Calculated properties

At the r2SCAN+rVV10 level, the band of the Si-O stretch of OH bonded to Si (the higher in wavenumber of 2 such; 3 modes per cell) at the reacting site after the step O-SiMe3* + Sn(NMe2)4 → O-Sn(NMe2)3* + SiMe3(NMe2) (earlier: SiMe3(NMe2) binds at O-H and loses NMe2 as HNMe2) on low-cristobalite SiO₂(101) (single-silanol coverage: 4.9 nm⁻²) (cell covering 1.6 square nanometres) (remark: the product may have lower forms) shows a mean bond distance of the stretching bonds of 1.612 Å, a k_∥ (Cartesian, interatomic, along the bond) of 28.0 eV/Å² and a portion of the band attributable to the stated motion of 51 %.